Ba2MgSe2I2 [I4/mmm] by PBEsol -> static dielectric constant 15.1